## Ni₂CuSn [P4/mmm], ordered P4/mmm structure with 67% unlike-atom pairs
PET-OMat-S (machine-learned potential) results
highest Gamma-point phonon wavenumber of the calculated cell: 248.5 cm-1
ΔE relative to the Fm3̄m configuration: 61.65 meV atom⁻¹

## LiPtGa₂ [Fm3̄m]
DFT (PBE) results
E_f: -0.62 eV per atom

## Na₄Li₂NiO₄ [P2₁/m]
PBE+U results
E_f: -1.54 eV per atom

## Sr₄As₂O [I4/mmm]
DFT (PBEsol) results
atomic volume: 26.9 Å³/atom

## NiCu3 [Pm-3m]
PET-OMAD-S (machine-learned potential) results
K0: 165 GPa

## SnZnS₂ [P6̄m2]
HSE06 hybrid DFT results
calculated band-gap energy: 0.91 eV

## CsKAgAuCl6 [F-43m]
DFT (PBE) results
electronic DOS in a window of about ±0.2 eV centered on the Fermi energy: 0.248 states/eV per atom

## WMoS₂Te₂ [Cm], -0.75% equibiaxial strain in (100)
r2SCAN+D3(BJ) results
atomic volume: 22.0 Å³/atom

## HfZrGe₂O₈ [Pmm2]
DFT (PBEsol) results
density ρ: 7.172 g/cc
mean NN distance: 1.943 Å
a: 3.439 Å
cell length b: 6.827 Å
c: 5.355 Å
mean distance d_avg of the 4 nearest atoms from the Ge site: 1.916 Å

## ordered Mg₀.₅Zn₀.₅O [R3̄m], -1% equibiaxial strain in (0001)
rigid-ion Morse (force field) results
atomic volume: 9.2 Å³/atom

## MoCo₃GeSi₃ [R3]
PET-OMat-S (machine-learned potential) results
remark: without LO-TO splitting
highest phonon wavenumber at q = 0 (without LO–TO splitting): 417 cm-1

## Mn₂PtPd₅ [P4/mmm]
DFT (PBEsol) results
atomic volume: 14.3 Å³/atom